First-principles data

formula; symmetry; case; functional; remark; result
GeS₂ with an amorphous structure; -; one H2O molecule, most favorable site in one cell, center to nearest glass atom 2.49 Å before insertion, shortest contact after insertion 1.94 Å for O–Ge; rev-vdW-DF2 on r2SCAN+rVV10 geometries; "not checked against measurements; a learned potential made the glass"; solution energy (from the free gas, negative if bound) -1.22 eV
tetragonal Ru₂Al₃; I4/mmm, tetragonal; bound Ar–vacancy pair, with the vacancy on the Ru site,, Ar coordinated by 9 Al and 5 Ru, vacancy formation energy included, Ar referenced to Ar gas and removed Ru to elemental Ru; RPBE on rescaled r2SCAN geometries; not checked against measurements; "solution energy (without zero-point energy) 8.48 eV; solution energy (with zero-point energy from r2SCAN) 8.51 eV"